[GGA-PBEsol] VPtNi (space group Imm2): DOS within ~0.2 eV of E_F = 0.787 states/eV per atom, avg. Fermi velocity v_F = 3.629 10⁵ m/s
[GGA-PBEsol] simple cubic antimony, at 2 GPa (remark: doubtful): DOS within ~0.2 eV of E_F = 0.462 states/eV per atom
[BLYP] Cs₂PdAuF₆ (space group Fm3̄m): DOS within ~0.2 eV of E_F = 0.318 states/eV per atom
[DFT-LDA] molybdenum mononitride (space group P6₃/mmc), -3% biaxial strain in the (0001) plane: DOS within ~0.2 eV of E_F = 0.394 states/eV per atom
[AM05] YReRu₂Si₂ (space group Cmmm), +2% uniaxial strain along [100] (remark: doubtful): DOS within ~0.2 eV of E_F = 0.814 states/eV per atom
[r²SCAN] Sn₃C₂Ge (space group I4̄m2), -1% uniaxial strain along [110] (remark: doubtful): DOS within ~0.2 eV of E_F = 0.068 states/eV per atom
[GGA-PBE] CSi3 (space group R3m): DOS within ~0.2 eV of E_F = 0.184 states/eV per atom, avg. Fermi velocity v_F = 6.548 10⁵ m/s, isotropic shear modulus μ (Hill approximation) = 54.00 GPa, VRH-averaged elastic modulus E = 136.3 GPa, elastic constant C11 = 136.8 GPa, elastic constant C12 = 24.30 GPa
[MS2] FeCoPtNi (space group Pmmm): DOS within ~0.2 eV of E_F = 0.363 states/eV per atom, avg. Fermi velocity v_F = 5.688 10⁵ m/s, spin polarization near the Fermi level = -6.40 %, maximum atom-resolved spin moment = 3.029 Bohr magnetons